Calculated properties

| Formula | Symmetry | Case | Theory | Remark | Result |
|---|---|---|---|---|---|
| α-ThSi2-type LaGe₂ | - | uniaxial strain ∥ [001]: +1% | LDA+SOC | doubtful | electronic DOS in a window of about ±0.2 eV centered on the Fermi energy 0.386 states/eV per atom |
| Cd₃ZnTeS₃ | Pmm2, no. 25 | - | HSE06 | - | average distance between Te and its 4 nearest neighbours 2.710 Å |
| SrZrN₂ | P4/nmm, no. 129 | - | GW (G0W0@PBE) | - | theoretical VBM–CBM gap 2.21 eV |
| LiRuBr₆ | R3̄, no. 148 | - | MS2 | not the ground state | net spin moment 0.37 μ_B/atom |
| Nb₅Mo | Cmmm, no. 65 | - | PBEsol | - | min. optical phonon freq. at Γ (imag. as negative) 120.3 1/cm |
| MgCdO₂ | R3̄m, no. 166 | - | HSE06 | - | theoretical VBM–CBM gap 2.93 eV |
| SrCa₂Al | P4/mmm, no. 123 | - | OFR2 | - | ΔHf -0.08 eV per atom |
| ZrWN | Imma, no. 74 | - | PBEsol | - | compression modulus 254 GPa |
| La2GaTe | R-3m | - | PBEsol | - | theoretical VBM–CBM gap 0.00 eV |
| La₂PbSnO₆ | R3̄, no. 148 | - | PBEsol+D3(BJ) | - | cell volume per atom 15.7 A^3/atom |
| Al₃PAs₂ | I4̄m2, no. 119 | - | r²SCAN | without LO-TO splitting | maximum zone-center phonon frequency (no LO-TO splitting) 435 1/cm |
| Ti₂CuAl₃ | Cmmm, no. 65 | - | PET-OMat-S (machine-learned potential) | - | Voigt–Reuss–Hill shear modulus 67.72 GPa; Young's modulus (Voigt–Reuss–Hill average) 169.4 GPa; Poisson's ratio (Hill) 0.251; vL (polycrystal) 6.827 km/s; transverse acoustic velocity vT in polycrystalline form 3.938 km/s; elastic Debye temperature θD 525.2 K |
| VO₂ | Pnnm, no. 58 | same cell size and shape as MnO₂ | OFR2 | - | net spin moment 0.33 μ_B/atom |
| MgCd₄O₅ | I4/m, no. 87 | ε_biax = +2% in the (100) plane | HSE06 | - | c lattice constant 4.712 Å; ρ 7.296 g cm⁻³; average nearest-neighbor distance 2.218 Å; smallest first-neighbour distance of oxygen 2.133 Å; longest O bond length in the first coordination shell 2.531 Å; strain perpendicular to the (100) plane -1.945 % |
| CaCdAsH | P6₃mc, no. 186 | same cell size and shape as CaCdPH | HSE06 | - | theoretical smallest direct gap 2.318 eV |
| BaTeSe₂ | P4mm, no. 99 | - | WC | - | Voigt–Reuss–Hill shear modulus 21.23 GPa; Young's modulus (Voigt–Reuss–Hill average) 54.53 GPa; stiffness matrix element C11 117.7 GPa; stiffness matrix element C12 32.28 GPa; stiffness matrix element C13 12.24 GPa; stiffness matrix element C33 58.60 GPa |
| Sr6ZrO8 | Fm-3m | - | revTPSS | - | theoretical VBM–CBM gap 3.96 eV |
| Mo₂GeSi₃ | C2, no. 5 | - | PBEsol | - | compression modulus 206 GPa |
| ScInAlGaN4 | Cm | - | PBEsol | doubtful: the cell and its end members may not have kept one structure | energy relative to the composition-weighted average of ScInAl₂N₄ and ScInGa₂N₄ in their Cm forms 1.721 meV atom⁻¹ |
| Mg₅PdAl | P4/mmm, no. 123 | - | revTPSS | - | electronic DOS in a window of about ±0.2 eV centered on the Fermi energy 0.332 states/eV per atom |
| TlPF₆ | R3̄, no. 148 | same cell size and shape as TlAsF₆ | r²SCAN | - | min. optical phonon freq. at Γ (imag. as negative) 38.76 1/cm; orientationally averaged electronic relative permittivity εr,∞ 2.185; n∞ (orientational average) 1.478; birefringence (ne − no) 0.028 |
| SnGe | Pmma, no. 51 | at 6 GPa | SOGGA | - | electronic DOS in a window of about ±0.2 eV centered on the Fermi energy 0.066 states/eV per atom |
| NaAg₂GaCl₆ | R3, no. 146 | - | PBEsol | - | electron band mass 0.37 m_0 |
| Sr₂PdSe | R3̄m, no. 166 | - | LMBJ | - | electron band mass 0.21 m_0 |
| WSi | P2₁3, no. 198 | - | LAK | - | electronic DOS in a window of about ±0.2 eV centered on the Fermi energy 0.526 states/eV per atom |
| HfTe₂ | R3̄m, no. 166 | - | rVV10 | - | electronic DOS in a window of about ±0.2 eV centered on the Fermi energy 0.255 states/eV per atom |
| Y₂PtSi | Amm2, no. 38 | - | PBEsol | - | ΔHf -1.06 eV per atom |
| V₅Ir | Cmmm, no. 65 | - | LDA | - | ΔHf -0.31 eV per atom |
| Ag₂Si | R3̄m, no. 166 | same cell size and shape as Li₂Si | optB88-vdW | - | electronic DOS in a window of about ±0.2 eV centered on the Fermi energy 0.232 states/eV per atom |
| Al₂WO₆ | P3̄1m, no. 162 | (0001)-plane biaxial strain: -3.6%, cell clamped out of plane | HSE06+BSE | - | ground-state direct-exciton binding energy 1.047 eV; excitation energy of the lowest-lying bright excitonic state 3.627 eV; index of refraction at 589 nm (excitons included) 2.290 |
| Ga₄AlP₂Bi₃ | R3m, no. 160 | - | HSE06 | - | theoretical VBM–CBM gap 0.00 eV |
| Cs₂PdH₆ | Fm3̄m, no. 225 | at 3 GPa | HSE06 | - | theoretical VBM–CBM gap 4.18 eV |